Crystal & Space group & Functional & net magnetic moment μ [Bohr magnetons per atom] \\
\hline
thallium manganese bromide TlMnBr3 & Pnma, orthorhombic & HSEsol & 0.00 \\
KCaVO4 & Pna21 & hybrid DFT (HSE06) & 0.00 \\
Ge2ON2 & P-62m, hexagonal & DFT (r2SCAN) & 0.00 \\
Ca5Al6 intermetallic & Cmmm, orthorhombic & r²SCAN+rVV10 & 0.00 \\